1. VRuCoIn (P4mm): DFT-PBEsol longitudinal wave speed cL in a polycrystal 5.515 km s⁻¹, vt (polycrystal) 2.807 km s⁻¹, ΘD (elastic) 388.8 K
2. Au2Ge (Fm-3m): PET-OMat-S (machine-learned potential) longitudinal wave speed cL in a polycrystal 3.169 km s⁻¹, vt (polycrystal) 1.442 km s⁻¹, ΘD (elastic) 177.6 K
3. gamma′-trinickel aluminide (Pm-3m): EAM (force field) longitudinal wave speed cL in a polycrystal 4.976 km s⁻¹, vt (polycrystal) 2.501 km s⁻¹, ΘD (elastic) 363.6 K [lab value: Debye temperature = 467 K (Cu3Au type, calorimetric, from fit at 10 to 15 K)]
4. CoRu5Sn6 (C2/m): DFT-r2SCAN longitudinal wave speed cL in a polycrystal 4.970 km s⁻¹, vt (polycrystal) 2.558 km s⁻¹, ΘD (elastic) 317.4 K
5. ScNi4Zn (F-43m): MACE-MPA-0 (machine-learned potential) longitudinal wave speed cL in a polycrystal 5.472 km s⁻¹, vt (polycrystal) 2.860 km s⁻¹, ΘD (elastic) 405.7 K
6. magnesioferrite (magnesium ferrite): PET-OMat-S (machine-learned potential) (remark: not the ground state) longitudinal wave speed cL in a polycrystal 7.488 km s⁻¹, vt (polycrystal) 3.843 km s⁻¹, ΘD (elastic) 573.7 K
7. Pt7Ag (Fm-3m): PET-OMat-S (machine-learned potential) longitudinal wave speed cL in a polycrystal 3.916 km s⁻¹, vt (polycrystal) 1.691 km s⁻¹, ΘD (elastic) 226.9 K
8. LiNbRhAl (F-43m): optB88-vdW longitudinal wave speed cL in a polycrystal 6.292 km s⁻¹, vt (polycrystal) 3.505 km s⁻¹, ΘD (elastic) 475.5 K
9. Cr5Co (Cmmm): DFT-r2SCAN (remark: doubtful) longitudinal wave speed cL in a polycrystal 6.411 km s⁻¹, vt (polycrystal) 4.058 km s⁻¹, ΘD (elastic) 574.3 K
10. KCrS2O8 (P-3): DFT-PBEsol longitudinal wave speed cL in a polycrystal 4.592 km s⁻¹, vt (polycrystal) 2.934 km s⁻¹, ΘD (elastic) 406.3 K
11. Fe7Ni (I4/mmm): DFT-r2SCAN longitudinal wave speed cL in a polycrystal 6.115 km s⁻¹, vt (polycrystal) 3.256 km s⁻¹, ΘD (elastic) 478.0 K
12. CoNiSn (F-43m): PET-OMat-S (machine-learned potential) (remark: not the ground state) longitudinal wave speed cL in a polycrystal 4.298 km s⁻¹, vt (polycrystal) 1.733 km s⁻¹, ΘD (elastic) 231.9 K
13. Pt4Co4Ge (I4/mmm): DFT-r2SCAN longitudinal wave speed cL in a polycrystal 4.540 km s⁻¹, vt (polycrystal) 2.297 km s⁻¹, ΘD (elastic) 323.3 K
14. Ba2AlBiO6 (Fm-3m): DFT-PBEsol longitudinal wave speed cL in a polycrystal 5.881 km s⁻¹, vt (polycrystal) 3.478 km s⁻¹, ΘD (elastic) 483.9 K
15. SnAu (Pm-3m): DFT-PBEsol longitudinal wave speed cL in a polycrystal 2.852 km s⁻¹, vt (polycrystal) 0.673 km s⁻¹, ΘD (elastic) 82.78 K
16. Ti3Al (Pm-3n): DFT-HSE06 longitudinal wave speed cL in a polycrystal 6.628 km s⁻¹, vt (polycrystal) 3.487 km s⁻¹, ΘD (elastic) 454.8 K [lab value: Ti0.75Al0.25 (alloy, α2): Debye temperature = 495 K (calorimetric, low-temperature calorimetry)]
17. TlMgSbBr6 (P-31m): DFT-PBEsol (remark: doubtful: it relaxed to a cell whose proportions differ from the given one's by over 8%) longitudinal wave speed cL in a polycrystal 1.795 km s⁻¹, vt (polycrystal) 0.920 km s⁻¹, ΘD (elastic) 94.21 K
18. Ni8N (Fm-3m): MACE-MPA-0 (machine-learned potential) longitudinal wave speed cL in a polycrystal 6.232 km s⁻¹, vt (polycrystal) 3.131 km s⁻¹, ΘD (elastic) 479.5 K
19. cubic perovskite silver tantalate: PET-OMat-S (machine-learned potential) longitudinal wave speed cL in a polycrystal 5.971 km s⁻¹, vt (polycrystal) 3.069 km s⁻¹, ΘD (elastic) 437.8 K
20. Sr2CoVO6 (Fm-3m): PET-MAD-S 1.6 (machine-learned potential) longitudinal wave speed cL in a polycrystal 7.603 km s⁻¹, vt (polycrystal) 4.423 km s⁻¹, ΘD (elastic) 659.8 K
21. Ba2RuZnO6 (I4/mmm), using the Sr2RuZnO6 cell parameters: DFT-r2SCAN longitudinal wave speed cL in a polycrystal 6.492 km s⁻¹, vt (polycrystal) 3.390 km s⁻¹, ΘD (elastic) 490.3 K
22. NbMnNi2 (I4/mmm), using the MoMnNi2 cell parameters: DFT-r2SCAN longitudinal wave speed cL in a polycrystal 6.113 km s⁻¹, vt (polycrystal) 3.167 km s⁻¹, ΘD (elastic) 458.7 K
23. cubic antiperovskite Sr3SiO: MACE-MPA-0 (machine-learned potential) longitudinal wave speed cL in a polycrystal 4.830 km s⁻¹, vt (polycrystal) 2.995 km s⁻¹, ΘD (elastic) 333.1 K
24. Pu4BiSb3 (Pm-3m): PET-OMat-S (machine-learned potential) longitudinal wave speed cL in a polycrystal 2.895 km s⁻¹, vt (polycrystal) 1.655 km s⁻¹, ΘD (elastic) 173.8 K